First-principles data

chalcopyrite AgGaTe2 by HSE06 hybrid DFT -> formation energy -0.40 eV atom⁻¹ [expt.: formation enthalpy -140.2 kJ/mol]
Br2HIn (space group I4/mcm, no. 140) by DFT (PBEsol) -> formation energy -0.55 eV atom⁻¹
ScAgCr2O8 (space group I-4m2) by r2SCAN meta-GGA -> formation energy -1.95 eV atom⁻¹
CCdCr2 (space group R3m, no. 160) by MACE-MPA-0 (machine-learned potential) -> formation energy 0.05 eV atom⁻¹
Al4CoCuTi2 (space group R-3m, no. 166) by r2SCAN meta-GGA -> formation energy -0.22 eV atom⁻¹
Co3Pt2PdNi6 (space group Pmm2) by r2SCAN meta-GGA (remark: doubtful: it includes the strain energy of another functional's geometry) -> formation energy -0.04 eV atom⁻¹
Cd2CoSn (space group P63/mmc, no. 194) by r2SCAN meta-GGA -> formation energy 0.16 eV atom⁻¹
AgCs2F6Sc (space group Fm-3m, no. 225) by PET-MAD-S 1.6 (machine-learned potential) -> formation energy -3.24 eV atom⁻¹
Na3Ga3Se4Te2, sheet by r2SCAN meta-GGA -> formation energy -0.69 eV atom⁻¹
PbSSe (space group P4/mbm, no. 127) by r2SCAN meta-GGA -> formation energy -0.41 eV atom⁻¹
CrIr2 (space group C2/m, no. 12) by r2SCAN meta-GGA -> formation energy -0.09 eV atom⁻¹
C4Nb5Zr (space group P3m1, no. 156) by rev-vdW-DF2 (remark: doubtful: it includes the strain energy of another functional's geometry) -> formation energy -0.46 eV atom⁻¹
GeSe4Sn2Zn (space group Pm, no. 6) by r2SCAN+rVV10 -> formation energy -0.43 eV atom⁻¹
CaSr4Zn (space group P4/mmm, no. 123) by r2SCAN+D3(BJ) -> formation energy -0.04 eV atom⁻¹
B4CCl6O (space group R3m, no. 160) by MS1 (remark: doubtful: it includes the strain energy of another functional's geometry) -> formation energy -0.74 eV atom⁻¹
MgPd4Sb3Sr2 (space group P-4m2, no. 115) by r2SCAN meta-GGA -> formation energy -0.87 eV atom⁻¹
AgAuK2S2 (space group C2/m, no. 12) by HSE06 hybrid DFT -> formation energy -0.79 eV atom⁻¹
Au3Hg4 (space group I4/mmm, no. 139) by DFT (PBEsol) -> formation energy 0.07 eV atom⁻¹
F4LaLi (space group P4/mmm, no. 123) by HSE06 hybrid DFT -> formation energy -3.82 eV atom⁻¹
Au4Mo (space group I4/m, no. 87) by vdW-DF2 -> formation energy 0.29 eV atom⁻¹
Ag2Au (space group P-3m1, no. 164) by PET-OMat-S (machine-learned potential) -> formation energy -0.04 eV atom⁻¹
AgCu5P (space group P4/mmm, no. 123) by DFT (PBEsol) -> formation energy 0.02 eV atom⁻¹
Ba2OsP2 (space group I4/mmm, no. 139) by MACE-MPA-0 (machine-learned potential) -> formation energy -0.38 eV atom⁻¹
MgO3Zn2 (space group P3m1, no. 156) by r2SCAN meta-GGA -> formation energy -2.07 eV atom⁻¹
AlFe2Ge (space group I4/mmm, no. 139) by PET-OMat-S (machine-learned potential) -> formation energy -0.22 eV atom⁻¹
LaPt2Ge2 (space group P4/nmm) by PET-OMat-S (machine-learned potential) -> formation energy -0.97 eV atom⁻¹
RbS4Sc2Tl (space group P-6m2, no. 187) by r2SCAN meta-GGA -> formation energy -1.80 eV atom⁻¹
Ta4SnC2Se (space group P-6m2) by DFT (PBEsol) -> formation energy -0.53 eV atom⁻¹
Au4Cr (space group I4/m, no. 87) by MACE-MPA-0 (machine-learned potential) -> formation energy 0.03 eV atom⁻¹
Co2Mg3Y2 (space group Cmmm, no. 65) by HSE06 hybrid DFT -> formation energy 0.04 eV atom⁻¹
Mo2S8TiW (space group Imm2, no. 44) by PET-MAD-S 1.6 (machine-learned potential) (remark: doubtful: it includes the strain energy of another functional's geometry) -> formation energy -1.05 eV atom⁻¹
Hg2S2SeTe3Zn4 (space group Cm, no. 8) by DFT-LDA (remark: doubtful: it includes the strain energy of another functional's geometry) -> formation energy -0.35 eV atom⁻¹